Calculated properties

Q: What does PBE give for the neutral point defect Ge_Si (site 1 of 2) in Si2CGe (Pmc2_1) (supercell size: 32 atoms)?
A: The mean outward relaxation of the nearest neighbours around the defect is 0.074 Å and the max. displacement of host atoms is 0.079 Å.

Q: What does PBEsol give for the neutral point defect Va_As in ordered In0.5Al0.5P0.5As0.5 (Cc) (supercell size: 32 atoms)?
A: The mean outward relaxation of the nearest neighbours around the defect is -0.212 Å and the max. displacement of host atoms is 0.714 Å.

Q: What does PBEsol give for a neutral Zn vacancy in MgCaZnO3 (P3m1) (24-atom cell)?
A: The mean outward relaxation of the nearest neighbours around the defect is 0.270 Å and the max. displacement of host atoms is 0.273 Å.

Task: estimate the PBE result for the neutral point defect Va_Al (next to 6 Al, 4 Pt and 4 Ru) in Al5NiPt2Ru2 (P4mm) (supercell size: 40 atoms).
Answer: mean outward relaxation of the nearest neighbours around the defect -0.025 Å and max. displacement of host atoms 0.073 Å

Task: estimate the r2SCAN result for the neutral point defect Va_Y in M'-type TaYO4 (supercell size: 24 atoms).
Answer: mean outward relaxation of the nearest neighbours around the defect 0.149 Å and max. displacement of host atoms 0.288 Å

Task: estimate the PBEsol result for the neutral point defect C_N in Ti4C3N (R-3m) (supercell size: 32 atoms).
Answer: mean outward relaxation of the nearest neighbours around the defect -0.007 Å and max. displacement of host atoms 0.014 Å

Q: What does r2SCAN give for the neutral point defect Va_O (next to 3 Cd and 1 Zn) in Zn2CdO3 (P6_3mc) (supercell size: 48 atoms)?
A: The mean outward relaxation of the nearest neighbours around the defect is -0.191 Å and the max. displacement of host atoms is 0.286 Å.

Task: estimate the PBE result for the neutral point defect Va_As (next to 1 Al and 3 Ga) in ordered Ga0.5Al0.5P0.25As0.75 (P3m1) (supercell size: 32 atoms).
Answer: mean outward relaxation of the nearest neighbours around the defect -0.126 Å and max. displacement of host atoms 0.204 Å

Task: estimate the PBEsol result for the neutral point defect Va_B in AlBN2 (P-4m2) (supercell size: 64 atoms).
Answer: mean outward relaxation of the nearest neighbours around the defect 0.413 Å and max. displacement of host atoms 0.419 Å

Q: What does r2SCAN give for the neutral point defect Va_Se (site 2 of 2) in ordered ZnS0.5Se0.5 (R3m) (supercell size: 32 atoms)?
A: The mean outward relaxation of the nearest neighbours around the defect is -0.274 Å and the max. displacement of host atoms is 0.626 Å.

Task: estimate the r2SCAN result for the neutral point defect Va_C (site 2 of 3) in Ti4Hf2C3N3 (C2) (supercell size: 36 atoms).
Answer: mean outward relaxation of the nearest neighbours around the defect 0.109 Å and max. displacement of host atoms 0.140 Å

Task: estimate the PBEsol result for the neutral point defect Va_P in ordered AlP0.25As0.25Sb0.5 (P1) (supercell size: 32 atoms).
Answer: mean outward relaxation of the nearest neighbours around the defect -0.380 Å and max. displacement of host atoms 1.348 Å